Simulation summary

## LuYLaF$_{3}$Br$_{6}$ [Cm]
PET-MAD-S 1.6+D3(BJ) (machine-learned potential) results
G$_{VRH}$: 14.21 GPa
VRH Young's modulus: 35.78 GPa
Γ-point frequency of the computational cell's topmost phonon branch: 502.1 1/cm
enthalpy of mixing ΔH$_{mix}$ from the C2/m end members YLu$_{2}$F$_{3}$Br$_{6}$ and La$_{2}$YF$_{3}$Br$_{6}$: 4.075 meV per atom
ν (Hill average): 0.259

## Sr6Sb2AsBr3 [C2/m]
PET-OMat-S+D3(BJ) (machine-learned potential) results
G$_{VRH}$: 14.96 GPa
VRH Young's modulus: 37.48 GPa
Γ-point frequency of the computational cell's topmost phonon branch: 158.4 1/cm
enthalpy of mixing ΔH$_{mix}$ from the R-3m end members Sr$_{2}$SbBr and Sr$_{2}$AsBr: 3.808 meV per atom
ν (Hill average): 0.253
speed of sound (longitudinal, polycrystalline): 3.229 km/s

## Hg$_{5}$S$_{4}$Te [P3m1]
Stillinger-Weber (force field) results
G$_{VRH}$: 20.13 GPa
VRH Young's modulus: 54.48 GPa
elastic stiffness constant C$_{11}$: 88.13 GPa
elastic stiffness constant C$_{12}$: 49.51 GPa
elastic stiffness constant C$_{13}$: 46.17 GPa
elastic stiffness constant C$_{33}$: 96.60 GPa

## AuScO [P4/nmm]
SevenNet-l3i5+D3(BJ) (machine-learned potential) results
remark: doubtful: it relaxed to a cell whose proportions differ from the given one's by over 8%
G$_{VRH}$: 23.22 GPa
VRH Young's modulus: 64.67 GPa
elastic stiffness constant C$_{11}$: 154.4 GPa
elastic stiffness constant C$_{12}$: 108.1 GPa
elastic stiffness constant C$_{13}$: 65.12 GPa
elastic stiffness constant C$_{33}$: 131.6 GPa

## Hg$_{3}$CdSeS$_{2}$Te [Cm]
GGA-PBEsol results
G$_{VRH}$: 13.93 GPa
VRH Young's modulus: 38.35 GPa
Γ-point frequency of the computational cell's topmost phonon branch: 252.7 1/cm
enthalpy of mixing ΔH$_{mix}$ from the R3m end members CdHg$_{3}$Se$_{3}$Te and CdHg$_{3}$S$_{3}$Te: 2.079 meV per atom
ν (Hill average): 0.377
speed of sound (longitudinal, polycrystalline): 3.118 km/s

## MnCd$_{2}$Cl$_{6}$ [P-31m]
rVV10 results
G$_{VRH}$: 11.09 GPa
VRH Young's modulus: 28.99 GPa
elastic stiffness constant C$_{11}$: 59.58 GPa
elastic stiffness constant C$_{12}$: 24.36 GPa
elastic stiffness constant C$_{13}$: 13.41 GPa
elastic stiffness constant C$_{33}$: 26.89 GPa

## PbZnAg$_{2}$Se$_{4}$ [I-4]
SevenNet-0 (machine-learned potential) results
G$_{VRH}$: 7.16 GPa
VRH Young's modulus: 20.40 GPa
elastic stiffness constant C$_{11}$: 57.70 GPa
elastic stiffness constant C$_{12}$: 45.39 GPa
elastic stiffness constant C$_{13}$: 42.91 GPa
elastic stiffness constant C$_{33}$: 43.80 GPa

## Zr$_{4}$N$_{3}$ [R-3m]
PET-MAD-S 1.6 (machine-learned potential) results
remark: doubtful: the cell is unstable against strain in DFT
G$_{VRH}$: 100.1 GPa
VRH Young's modulus: 249.4 GPa
elastic stiffness constant C$_{11}$: 310.4 GPa
elastic stiffness constant C$_{12}$: 82.37 GPa
elastic stiffness constant C$_{13}$: 98.99 GPa
elastic stiffness constant C$_{33}$: 293.4 GPa